Relaxed structures from a DFT study of N on S's site at the Zn core of the 30° Shockley partial in ZnS (F-43m)

They can include metastable forms and reference structures, such as a clean host or a free molecule. Learned potentials proposed many of the starting structures, and made any amorphous part.

The defect in the dipole's cell (NS287Zn288, charge -1), relaxed in r2SCAN:
576
Lattice="20.4859 -18.6917 0.9476 19.2474 18.6917 -1.1336 0 0 15.2456" pbc="T T T"
Zn 12.665 9.682 -0.459
Zn 25.912 9.753 -0.528
S 12.687 12.041 -0.458
S 25.899 12.066 -0.489
S 21.561 5.834 -0.363
Zn 17.113 6.579 -0.362
Zn 23.75 6.63 -0.418
S 17.101 8.922 -0.397
S 23.717 8.953 -0.443
Zn 19.304 9.708 -0.393
S 19.313 12.044 -0.375
Zn 14.905 12.804 -0.387
Zn 21.52 12.842 -0.404
Zn 21.634 3.505 -0.274
S 21.549 15.173 -0.338
Zn 17.171 15.938 -0.299
Zn 28.289 3.555 -0.234
S 24.049 -0.393 -0.07
Zn 19.619 0.389 -0.088
Zn 26.189 0.458 -0.075
Zn 12.995 0.326 -0.021
S 22.017 -3.496 0.092
Zn 17.564 -2.726 0.093
Zn 24.211 -2.726 0.117
S 15.396 -3.518 0.168
S 28.743 -3.435 0.215
Zn 28.735 -5.812 0.309
S 13.267 -6.658 0.359
Zn 11.036 -2.734 0.389
Zn 30.961 -2.697 0.546
Zn 8.858 -5.842 0.555
S 8.84 -3.544 0.639
S 35.434 -3.543 0.63
Zn 4.516 -2.711 0.743
S 37.758 -0.412 0.761
S 31.082 -0.33 0.817
Zn 35.585 0.386 0.807
S 4.578 -0.377 0.851
Zn 2.417 0.408 0.917
Zn 9.138 0.305 0.965
S 35.728 2.712 0.988
Zn 4.83 3.514 1.096
S 9.326 2.675 1.223
Zn 31.096 3.525 1.17
S 31.418 5.847 1.191
Zn 29.251 1.006 1.313
N 29.253 2.89 1.328
Zn 7.12 6.593 1.255
S 11.562 5.762 1.416
Zn 27.051 6.674 1.354
S 27.016 8.983 1.367
Zn 24.816 12.862 1.429
Zn 11.575 3.371 1.465
S 24.864 5.855 1.478
Zn 13.767 6.545 1.496
Zn 20.44 6.605 1.541
S 13.775 8.906 1.454
S 20.415 8.939 1.511
Zn 15.984 9.682 1.505
Zn 22.614 9.734 1.468
S 16.005 12.03 1.519
S 22.611 12.061 1.495
Zn 18.216 12.817 1.535
S 16.127 2.708 1.61
S 22.753 2.723 1.64
Zn 18.313 3.486 1.636
Zn 24.921 3.528 1.564
S 18.246 5.823 1.551
S 18.256 15.156 1.599
Zn 20.471 15.959 1.578
S 20.743 -0.396 1.831
S 27.417 -0.309 1.827
Zn 16.319 0.374 1.82
Zn 22.91 0.4 1.813
S 14.173 -0.412 1.889
S 23.078 -15.945 2.028
S 18.694 -3.507 2.005
S 25.384 -3.46 2.038
Zn 20.876 -2.727 1.985
Zn 18.685 -15.175 2.063
S 18.758 -12.843 2.131
S 25.373 -12.829 2.119
Zn 20.964 -12.052 2.103
S 20.989 -9.714 2.122
Zn 23.195 -8.935 2.127
S 16.556 -6.625 2.149
S 23.196 -6.589 2.091
Zn 18.742 -5.836 2.09
Zn 25.402 -5.816 2.128
Zn 14.263 -2.731 2.07
Zn 27.591 -2.669 2.078
Zn 14.365 -12.079 2.216
S 27.622 -9.734 2.194
Zn 16.57 -8.95 2.168
S 29.847 -6.606 2.23
S 14.383 -9.756 2.252
Zn 29.836 -8.977 2.283
Zn 12.16 -5.872 2.271
S 12.128 -3.584 2.259
Zn 9.973 -8.94 2.394
S 9.956 -6.635 2.443
Zn 32.067 -5.863 2.383
S 32.097 -3.501 2.438
Zn 34.337 -2.758 2.535
S 5.579 -3.511 2.636
Zn 7.795 -2.698 2.566
S 7.834 -0.39 2.75
S 34.453 -0.415 2.696
Zn 32.309 0.442 2.717
Zn 38.867 0.394 2.674
S 1.308 -0.392 2.814
Zn 5.703 0.404 2.762
Zn 28.31 3.531 2.92
Zn 34.624 3.515 2.883
S 5.928 2.745 3.002
S 32.417 2.746 2.975
Zn 8.2 3.435 3.113
Zn 30.334 6.667 3.089
S 8.219 5.808 3.168
S 28.159 5.856 3.221
Zn 10.446 6.545 3.305
S 10.453 8.919 3.254
Zn 25.912 9.753 3.284
S 12.685 12.043 3.347
S 25.899 12.066 3.324
S 12.768 2.668 3.414
S 26.096 2.772 3.439
S 14.912 5.804 3.414
S 21.561 5.835 3.449
Zn 23.749 6.631 3.38
S 17.1 8.922 3.415
S 23.717 8.955 3.369
Zn 12.665 9.684 3.35
Zn 19.304 9.708 3.418
S 19.313 12.045 3.437
Zn 14.904 12.803 3.423
Zn 21.519 12.842 3.408
Zn 14.958 3.453 3.494
Zn 21.631 3.506 3.534
Zn 17.112 6.579 3.45
S 21.549 15.173 3.474
Zn 17.17 15.939 3.51
S 19.452 2.718 3.556
S 10.934 -0.541 3.7
S 17.453 -0.399 3.741
S 24.043 -0.39 3.733
Zn 19.618 0.389 3.721
Zn 26.173 0.473 3.657
Zn 12.995 0.326 3.791
Zn 21.987 -15.169 3.937
S 22.018 -3.495 3.902
Zn 17.564 -2.726 3.903
Zn 24.212 -2.724 3.92
S 19.769 -15.963 3.96
S 22.058 -12.829 4.005
Zn 17.664 -12.059 4.041
Zn 24.276 -12.056 4.023
S 24.303 -9.708 4.036
Zn 19.877 -8.942 4.027
S 19.867 -6.609 3.998
S 26.526 -6.588 4.044
Zn 22.062 -5.832 3.989
S 15.395 -3.518 3.979
S 28.752 -3.435 4.025
S 15.467 -12.855 4.109
S 17.68 -9.73 4.068
Zn 26.518 -8.949 4.09
Zn 15.44 -5.836 4.056
Zn 28.736 -5.815 4.116
Zn 13.284 -8.964 4.163
S 13.268 -6.657 4.168
Zn 11.036 -2.734 4.2
S 11.08 -9.717 4.286
Zn 8.858 -5.842 4.366
S 35.433 -3.542 4.437
Zn 30.988 -2.764 4.354
S 8.84 -3.544 4.451
Zn 4.516 -2.712 4.555
S 31.183 -0.404 4.631
S 37.755 -0.41 4.57
Zn 35.581 0.388 4.608
S 4.578 -0.377 4.662
Zn 2.416 0.408 4.727
Zn 9.137 0.305 4.776
S 35.715 2.716 4.782
Zn 4.829 3.514 4.907
Zn 31.444 3.585 4.918
S 9.326 2.675 5.034
S 31.44 5.89 4.992
Zn 29.254 0.64 5.104
S 29.232 2.874 5.077
Zn 7.119 6.592 5.066
Zn 27.053 6.641 5.124
S 11.561 5.761 5.228
S 27.021 8.96 5.17
Zn 24.815 12.862 5.241
Zn 11.575 3.371 5.277
Zn 24.942 3.535 5.322
S 24.865 5.853 5.283
Zn 13.767 6.546 5.307
S 13.774 8.907 5.265
S 20.414 8.939 5.324
Zn 15.983 9.683 5.317
Zn 22.613 9.733 5.28
S 16.003 12.03 5.329
S 22.61 12.06 5.307
Zn 18.214 12.817 5.346
S 16.126 2.709 5.422
S 22.769 2.726 5.44
Zn 18.312 3.486 5.448
S 18.246 5.823 5.363
Zn 20.441 6.606 5.352
S 18.255 15.156 5.41
Zn 20.47 15.96 5.389
S 20.745 -0.394 5.641
S 27.325 -0.382 5.627
Zn 16.319 0.374 5.631
Zn 22.912 0.403 5.618
S 14.172 -0.412 5.7
S 23.077 -15.945 5.839
S 18.695 -3.503 5.816
S 25.361 -3.487 5.848
Zn 20.878 -2.725 5.794
Zn 18.678 -15.177 5.867
S 18.755 -12.845 5.94
S 25.372 -12.829 5.93
Zn 20.962 -12.056 5.913
S 20.985 -9.718 5.932
Zn 23.191 -8.943 5.938
S 23.187 -6.6 5.902
Zn 18.746 -5.832 5.901
Zn 25.392 -5.838 5.939
Zn 14.263 -2.731 5.88
Zn 27.57 -2.734 5.892
Zn 14.395 -12.048 6.023
S 27.62 -9.736 6.004
Zn 16.581 -8.94 5.978
S 16.559 -6.618 5.96
S 29.846 -6.61 6.04
S 14.392 -9.736 6.062
Zn 29.835 -8.981 6.094
Zn 12.159 -5.874 6.08
S 12.127 -3.585 6.069
Zn 9.97 -8.943 6.202
Zn 32.071 -5.882 6.2
S 9.955 -6.638 6.255
S 32.109 -3.523 6.263
Zn 34.346 -2.769 6.349
S 5.579 -3.51 6.448
Zn 7.795 -2.698 6.377
S 34.478 -0.423 6.514
Zn 32.343 0.43 6.55
Zn 38.866 0.393 6.483
S 1.307 -0.392 6.625
S 7.833 -0.39 6.561
Zn 5.703 0.403 6.574
Zn 34.678 3.52 6.71
S 5.926 2.745 6.814
S 32.468 2.737 6.819
Zn 8.199 3.434 6.925
Zn 30.351 6.67 6.91
Zn 28.138 3.62 7.019
S 8.218 5.807 6.979
S 28.148 5.911 7.051
Zn 10.445 6.544 7.116
S 10.452 8.917 7.066
Zn 25.916 9.744 7.085
S 25.901 12.06 7.132
S 12.769 2.668 7.226
S 14.912 5.805 7.226
Zn 23.751 6.628 7.191
S 17.1 8.923 7.227
S 23.72 8.951 7.178
Zn 12.665 9.677 7.164
Zn 19.303 9.708 7.231
S 12.687 12.036 7.165
S 19.312 12.045 7.249
Zn 14.905 12.799 7.236
Zn 21.519 12.842 7.22
S 26.018 2.744 7.268
Zn 14.959 3.453 7.306
Zn 21.638 3.505 7.337
S 21.564 5.833 7.258
Zn 17.113 6.579 7.262
S 21.547 15.173 7.286
Zn 17.173 15.937 7.324
S 19.458 2.718 7.364
S 10.934 -0.542 7.512
S 24.03 -0.4 7.545
Zn 19.618 0.389 7.532
Zn 26.163 0.442 7.5
S 17.453 -0.398 7.552
Zn 12.995 0.326 7.602
Zn 21.984 -15.17 7.747
S 22.01 -3.5 7.714
Zn 17.564 -2.725 7.714
Zn 24.204 -2.736 7.734
S 19.764 -15.963 7.767
S 22.057 -12.831 7.816
Zn 24.275 -12.059 7.835
S 24.301 -9.711 7.848
Zn 19.88 -8.942 7.839
S 19.864 -6.61 7.809
Zn 22.06 -5.837 7.801
S 15.395 -3.516 7.79
S 28.749 -3.445 7.839
S 15.474 -12.85 7.921
Zn 17.673 -12.055 7.854
S 17.682 -9.727 7.88
Zn 26.518 -8.955 7.902
S 26.525 -6.595 7.857
Zn 15.441 -5.834 7.867
Zn 28.736 -5.826 7.93
Zn 13.286 -8.959 7.976
S 13.267 -6.653 7.98
Zn 11.036 -2.734 8.011
S 11.081 -9.716 8.097
Zn 8.858 -5.843 8.177
Zn 30.987 -2.772 8.167
S 8.84 -3.545 8.262
S 35.436 -3.546 8.254
Zn 4.514 -2.712 8.367
S 31.18 -0.401 8.441
S 37.764 -0.413 8.384
Zn 35.595 0.384 8.431
S 4.577 -0.377 8.474
Zn 2.414 0.408 8.539
Zn 9.137 0.304 8.587
S 35.734 2.713 8.61
Zn 4.827 3.513 8.719
Zn 31.456 3.598 8.745
S 9.326 2.674 8.845
S 31.444 5.895 8.809
Zn 29.253 0.634 8.939
Zn 7.118 6.59 8.878
S 29.241 2.875 8.964
S 11.561 5.761 9.04
Zn 27.037 6.67 8.973
S 27.018 8.978 8.989
Zn 11.575 3.371 9.088
S 24.861 5.853 9.1
Zn 13.766 6.545 9.12
S 13.774 8.906 9.079
S 20.417 8.937 9.134
Zn 15.982 9.682 9.129
Zn 22.616 9.731 9.091
S 16.003 12.03 9.144
S 22.612 12.058 9.117
Zn 24.818 12.857 9.051
S 16.131 2.709 9.233
Zn 24.909 3.537 9.176
S 18.249 5.822 9.174
Zn 20.443 6.604 9.164
Zn 18.214 12.816 9.159
S 18.255 15.156 9.225
Zn 20.47 15.959 9.202
S 22.75 2.719 9.26
Zn 18.318 3.485 9.259
S 27.323 -0.385 9.445
Zn 16.32 0.374 9.444
Zn 22.905 0.396 9.436
S 14.174 -0.411 9.512
S 20.74 -0.397 9.453
S 18.692 -3.505 9.628
Zn 20.874 -2.728 9.607
S 23.073 -15.945 9.651
Zn 18.694 -15.176 9.685
S 25.37 -12.831 9.742
Zn 20.965 -12.055 9.726
S 20.986 -9.718 9.744
S 23.186 -6.601 9.714
Zn 18.744 -5.833 9.713
S 25.358 -3.489 9.66
Zn 14.264 -2.73 9.693
Zn 27.567 -2.745 9.708
S 18.758 -12.843 9.753
Zn 14.404 -12.045 9.838
S 27.62 -9.738 9.817
Zn 16.582 -8.939 9.791
Zn 23.192 -8.945 9.75
S 16.558 -6.618 9.771
Zn 25.391 -5.841 9.751
S 14.391 -9.734 9.874
Zn 29.835 -8.983 9.907
S 29.846 -6.612 9.854
Zn 12.16 -5.871 9.894
S 12.128 -3.583 9.881
Zn 9.974 -8.94 10.017
Zn 32.07 -5.882 10.015
S 9.956 -6.636 10.066
S 32.106 -3.522 10.078
Zn 34.345 -2.769 10.163
Zn 7.795 -2.698 10.188
S 5.58 -3.514 10.258
S 34.476 -0.423 10.326
Zn 38.868 0.394 10.301
S 1.308 -0.392 10.438
S 7.833 -0.391 10.373
Zn 5.703 0.403 10.385
Zn 32.343 0.431 10.378
Zn 34.679 3.519 10.532
S 5.926 2.745 10.625
S 32.468 2.738 10.639
Zn 8.2 3.434 10.736
Zn 30.351 6.669 10.739
S 8.218 5.807 10.791
Zn 28.14 3.623 10.932
S 28.147 5.914 10.875
Zn 10.445 6.544 10.928
S 10.452 8.918 10.879
Zn 25.915 9.746 10.912
S 25.9 12.061 10.947
S 12.769 2.668 11.037
S 14.912 5.804 11.036
Zn 23.75 6.627 11.015
S 17.101 8.922 11.037
S 23.719 8.95 10.992
Zn 12.664 9.682 10.978
Zn 19.304 9.707 11.04
S 12.684 12.041 10.981
Zn 14.903 12.802 11.05
Zn 21.52 12.841 11.03
S 26.017 2.742 11.093
Zn 14.959 3.452 11.116
S 21.564 5.831 11.073
Zn 17.113 6.578 11.073
S 19.313 12.044 11.059
S 21.549 15.173 11.097
Zn 17.169 15.939 11.137
S 19.459 2.717 11.18
Zn 21.64 3.503 11.167
S 10.934 -0.542 11.323
Zn 19.62 0.388 11.348
Zn 26.163 0.44 11.334
S 17.455 -0.398 11.365
S 24.029 -0.402 11.358
Zn 12.995 0.326 11.414
S 22.009 -3.501 11.525
Zn 17.564 -2.725 11.527
Zn 24.202 -2.737 11.548
S 19.765 -15.963 11.589
Zn 21.985 -15.17 11.562
S 22.057 -12.831 11.629
Zn 24.275 -12.059 11.647
S 19.864 -6.61 11.621
Zn 22.059 -5.838 11.613
S 15.395 -3.516 11.603
S 15.474 -12.851 11.735
Zn 17.673 -12.056 11.668
S 17.682 -9.728 11.692
S 24.301 -9.711 11.66
Zn 26.518 -8.955 11.714
Zn 19.879 -8.943 11.651
S 26.524 -6.595 11.669
Zn 15.441 -5.834 11.681
Zn 28.735 -5.825 11.743
S 28.748 -3.445 11.652
Zn 13.286 -8.959 11.791
S 13.267 -6.654 11.792
Zn 11.036 -2.734 11.824
S 11.081 -9.716 11.909
Zn 8.858 -5.843 11.989
Zn 30.986 -2.762 11.982
S 8.84 -3.545 12.074
S 35.431 -3.543 12.069
Zn 4.516 -2.712 12.177
S 37.757 -0.411 12.197
S 4.578 -0.378 12.285
S 31.177 -0.399 12.255
Zn 35.585 0.388 12.25
Zn 9.138 0.305 12.399
Zn 2.417 0.408 12.352
S 35.718 2.715 12.439
Zn 4.83 3.514 12.53
Zn 31.447 3.581 12.584
S 31.441 5.888 12.628
S 9.326 2.675 12.657
Zn 7.12 6.592 12.69
Zn 29.259 0.646 12.777
S 29.239 2.88 12.846
Zn 27.047 6.649 12.818
S 27.02 8.965 12.807
Zn 11.576 3.371 12.899
S 11.562 5.761 12.851
S 24.863 5.85 12.917
Zn 13.767 6.545 12.93
S 13.775 8.906 12.89
S 20.415 8.938 12.945
Zn 15.983 9.682 12.94
Zn 22.613 9.732 12.903
S 22.611 12.06 12.928
Zn 24.816 12.862 12.862
S 16.127 2.708 13.044
Zn 24.946 3.533 13.029
S 18.247 5.822 12.985
Zn 20.441 6.605 12.976
S 16.005 12.029 12.954
Zn 18.215 12.816 12.969
S 18.256 15.155 13.034
Zn 20.471 15.959 13.012
S 22.771 2.723 13.081
Zn 18.313 3.485 13.071
S 14.173 -0.412 13.323
S 20.748 -0.394 13.267
S 27.322 -0.382 13.261
Zn 16.319 0.374 13.255
Zn 22.916 0.4 13.257
S 18.695 -3.504 13.44
Zn 20.878 -2.725 13.421
S 23.078 -15.945 13.463
Zn 18.68 -15.177 13.504
Zn 20.962 -12.056 13.539
S 23.186 -6.601 13.525
Zn 18.746 -5.832 13.525
S 25.357 -3.488 13.471
Zn 14.263 -2.731 13.505
Zn 27.564 -2.735 13.519
S 18.755 -12.845 13.567
S 25.372 -12.829 13.554
S 20.985 -9.718 13.557
S 27.621 -9.735 13.629
Zn 16.581 -8.94 13.603
Zn 23.19 -8.944 13.562
S 16.559 -6.618 13.583
Zn 25.391 -5.839 13.563
Zn 14.395 -12.049 13.654
S 14.391 -9.736 13.686
Zn 29.835 -8.978 13.719
S 29.845 -6.608 13.668
Zn 12.159 -5.874 13.707
S 12.127 -3.585 13.693
Zn 9.971 -8.943 13.832
Zn 32.066 -5.867 13.83
S 9.955 -6.638 13.878
S 32.095 -3.506 13.9
Zn 34.334 -2.761 13.976
Zn 7.795 -2.698 14
S 5.579 -3.511 14.069
S 34.459 -0.417 14.14
Zn 38.867 0.393 14.111
S 1.308 -0.392 14.249
S 7.834 -0.39 14.184
Zn 5.703 0.403 14.196
Zn 32.325 0.455 14.218
S 5.928 2.745 14.437
Zn 34.622 3.513 14.359
S 32.418 2.751 14.502
Zn 8.2 3.435 14.547
S 8.219 5.808 14.603
Zn 30.335 6.663 14.562
S 28.153 5.869 14.702
Zn 10.446 6.545 14.739
S 10.453 8.919 14.69
S 12.768 2.668 14.848
S 14.912 5.804 14.848
S 26.073 2.756 14.928
Zn 14.958 3.453 14.928
S 19.454 2.717 14.989
S 10.934 -0.541 15.134
S 17.453 -0.399 15.176
S 19.77 -15.963 15.397
Zn 21.987 -15.169 15.372
S 22.058 -12.829 15.44
S 19.866 -6.609 15.433
Zn 22.062 -5.833 15.425
S 15.467 -12.855 15.548
Zn 17.664 -12.059 15.48
Zn 24.276 -12.056 15.459
S 17.68 -9.73 15.504
S 24.302 -9.708 15.472
Zn 19.877 -8.943 15.463
Zn 26.518 -8.949 15.526
S 26.525 -6.589 15.48
Zn 15.44 -5.836 15.492
Zn 13.284 -8.964 15.604
S 11.08 -9.719 15.721
